DFT results

Formula, Symmetry, System, Theory, Remark, Result, measured
Cu2 Se1 Te1, -, atomically thin sheet, PBEsol, -, N(E) within ~0.2 eV of E_F 0.499 states/eV per atom, -
AlB2-type TaB2, -, -, LAK, -, N(E) within ~0.2 eV of E_F 0.336 states/eV per atom; average Fermi velocity 8.845 10⁵ m/s, -
cubic Ge1 Pb7, P-43m, -, rSCAN, -, N(E) within ~0.2 eV of E_F 0.241 states/eV per atom, -
orthorhombic Al3 Co1 Ta1 Ti1, Amm2, under biaxial strain of +2.25% in the (010) plane, WC, -, N(E) within ~0.2 eV of E_F 0.489 states/eV per atom, -
trigonal S1 Se3 V2, P3m1, fixed Mo2SSe3 cell, PBEsol, -, N(E) within ~0.2 eV of E_F 0.393 states/eV per atom; spin polarisation near the Fermi level -20.68 %; largest atomic spin magnetic moment 0.895 μ_B, -
tetragonal Mn3 Ni1 P1, P4/mmm, -, r2SCAN, not the ground state, N(E) within ~0.2 eV of E_F 0.514 states/eV per atom; spin polarisation near the Fermi level -34.37 %; largest atomic spin magnetic moment 3.910 μ_B, -
cubic Li1 O6 Os1 Pb2, Fm-3m, -, r2SCAN, -, N(E) within ~0.2 eV of E_F 0.313 states/eV per atom, -
rhombohedral Co2 Mn1 Pd2, R3m, under biaxial strain of +1.2% in the (0001) plane, PBEsol, doubtful, N(E) within ~0.2 eV of E_F 1.036 states/eV per atom; largest atomic spin magnetic moment 3.364 μ_B; E(ε) − E(0) 3.656 meV/atom, -
Mo2 Se1 Te3, -, "atomically thin sheet, +0.75% equibiaxial in-plane strain", LDA, -, N(E) within ~0.2 eV of E_F 0.294 states/eV per atom; E(ε) − E(0) 1.351 meV/atom; mean in-plane 2D stress (positive = tensile) 1.545 N/m, -
NbW2S6, -, "sheet, -2% biaxial strain in its plane", PBEsol, -, N(E) within ~0.2 eV of E_F 0.457 states/eV per atom; E(ε) − E(0) 13.40 meV/atom; mean in-plane 2D stress (positive = tensile) -3.441 N/m, -
trigonal Sn1 Te4 Ti1, P-3m1, -, rev-vdW-DF2, -, N(E) within ~0.2 eV of E_F 0.540 states/eV per atom, -
orthorhombic Co1 Mn1 Pr1, Ima2, under biaxial strain of +2.4% in the (001) plane, PBE, doubtful, N(E) within ~0.2 eV of E_F 2.508 states/eV per atom, -
cubic Co1 Fe1 Ni2, F-43m, -, WC, -, N(E) within ~0.2 eV of E_F 1.145 states/eV per atom; average Fermi velocity 2.171 10⁵ m/s; spin polarisation near the Fermi level -69.35 %; largest atomic spin magnetic moment 2.709 μ_B, -
rhombohedral Cd1 Ni1 Se1 Te1, R3m, -, LDA, -, N(E) within ~0.2 eV of E_F 0.992 states/eV per atom; average Fermi velocity 3.771 10⁵ m/s, -
rhombohedral C1 Ge4 Si4 Sn1, R3m, -, GFN1-xTB (tight binding), -, N(E) within ~0.2 eV of E_F 0.142 states/eV per atom, -
TiIrCo2, P4/mmm, -, r2SCAN, -, N(E) within ~0.2 eV of E_F 0.950 states/eV per atom; average Fermi velocity 3.220 10⁵ m/s, -
orthorhombic N4 Nb1 Ta1 V2, Pmm2, under biaxial strain of +3% in the (001) plane, PW91, -, N(E) within ~0.2 eV of E_F 0.103 states/eV per atom, -
Ge3 S2 Se1 Te3, -, "atomically thin sheet, fixed Sn3S2Te3Se cell", PW91, doubtful, N(E) within ~0.2 eV of E_F 0.256 states/eV per atom, -
Ta4VCN4, Cm, +3% uniaxial strain along [001], PBEsol, -, N(E) within ~0.2 eV of E_F 0.386 states/eV per atom, -
rock-salt HfN, -, -, PW91, -, N(E) within ~0.2 eV of E_F 0.309 states/eV per atom; average Fermi velocity 10.82 10⁵ m/s; polycrystalline shear modulus in the Voigt-Reuss-Hill approximation 157.4 GPa; Young's modulus (Voigt–Reuss–Hill average) 396.2 GPa; elastic constant C11 582.9 GPa; elastic constant C12 119.3 GPa, "shear modulus 202 GPa (cubic), Young's modulus 464 GPa (NaCl type), C11 679 GPa (rock salt), C12 119 GPa (rock salt)"
tetragonal Ge1 P2 Zn1, I-42d, fixed SnGeP2 cell, PBE, -, N(E) within ~0.2 eV of E_F 0.166 states/eV per atom, -
ZrWTi2C4, R-3m, +3% biaxial strain in the (0001) plane, LDA (VWN), -, N(E) within ~0.2 eV of E_F 0.338 states/eV per atom, -
monoclinic B4 C4 Hg1 Mg1, P2/m, fixed MgCdB4C4 cell, PBE, doubtful, N(E) within ~0.2 eV of E_F 0.077 states/eV per atom, -
hexagonal Al1 Ge4 In1 N2, P-6m2, -, LDA, -, N(E) within ~0.2 eV of E_F 0.316 states/eV per atom, -
monoclinic Ni3 Sn4, C2/m, [001] axis strained uniaxially by -1.5%, LDA, -, N(E) within ~0.2 eV of E_F 0.415 states/eV per atom, -
hexagonal La1 Os3 Sn2, P6/mmm, -, PBE+rVV10L, -, N(E) within ~0.2 eV of E_F 1.180 states/eV per atom, -
orthorhombic Cu3 Ni3 Sn2, Amm2, under biaxial strain of -2.4% in the (100) plane, PBE, -, N(E) within ~0.2 eV of E_F 0.537 states/eV per atom; E(ε) − E(0) 11.40 meV/atom; mean biaxial stress (tension positive) -5.694 GPa, -
Ti2SiGe, P2/m, -1.5% biaxial strain in the (001) plane, WC, -, N(E) within ~0.2 eV of E_F 0.561 states/eV per atom, -
cubic Au3 In1, Pm-3m, -, rSCAN, -, N(E) within ~0.2 eV of E_F 0.286 states/eV per atom; average Fermi velocity 13.19 10⁵ m/s, -
trigonal Al1 C1 Cr1 Ti1, P-3m1, under biaxial strain of -1% in the (0001) plane, r2SCAN, -, N(E) within ~0.2 eV of E_F 0.440 states/eV per atom, -
Heusler Ni2MnSn, Fm-3m, +0.8% biaxial strain in the (111) plane, PBEsol, -, N(E) within ~0.2 eV of E_F 0.656 states/eV per atom; average Fermi velocity 4.369 10⁵ m/s; spin polarisation near the Fermi level -27.87 %; largest atomic spin magnetic moment 3.380 μ_B; E(ε) − E(0) 1.507 meV/atom; mean biaxial stress (tension positive) 2.489 GPa, -
tetragonal MoB, -, -, rev-vdW-DF2, -, N(E) within ~0.2 eV of E_F 0.338 states/eV per atom, -